Simulation summary

HSE06 predicts that LaMg₂P₃Zn in P6₃/mmc, no. 194 has a calculated band gap of 1.1 eV. r2SCAN predicts that Pd3AuGa4 in R3 has a mean formation energy of a set of vacancies of 0.49 eV. r2SCAN gives the Ge₃Mn₅ (0001) surface in P6₃/mcm, no. 193 an electron work function of 4.0 eV. G₀W₀@HSE06 gives In₄Se₈Sn in R3m, no. 160 (start: HSE06) a min. Eg^dir (G0W0, HSE06 start) of 0.90 eV and a minimum direct gap minus fundamental gap (G0W0 on HSE06) of 0.12 eV. r2SCAN, with faces that a learned potential relaxed and DFT didn't predicts that BaPt₅Si₁₂ in C2/m, no. 12 has an energy of formation of a 5 nm nanocrystal based on surface slabs optimised with an ML potential instead of DFT of -0.315 eV atom⁻¹. r2SCAN+rVV10 gives BiSc₂Te in P6̄m2, no. 187 a K0 of 67 GPa. the study of adsorption in HSE06 (starting from r2SCAN's structures) gives the olivine-type Mg₂S₄Si (100) surface an E_ads(H) from HSE06 of 2.21 eV. r2SCAN gives In₁₇MnMo₃O₃₆ in P1, no. 1 a shear modulus of 65 GPa and a Young's modulus of elasticity of 172 GPa. r2SCAN predicts that Be₃₅MoO₃₆ in P3m1, no. 156 has a largest local moment of 1.87 Bohr magnetons and a μ_0M_s of 0.09 T. r2SCAN+rVV10 predicts that Cs₂I₆InTl in Fm3̄m, no. 225 has a K0 of 16 GPa. r2SCAN predicts that C₂NTi₃ in Immm, no. 71 has a mass density of 5.08 g/cm^3, an energy above the convex hull of competing phases of -5 meV/atom, a cohesive energy Ec of 7.01 eV atom⁻¹ and a total DOS at the Fermi energy of 0.25 per eV per atom. r2SCAN predicts that FeGa₄Tc₃ in P4/mmm, no. 123 has a volume per atom of 14 Å³ per atom.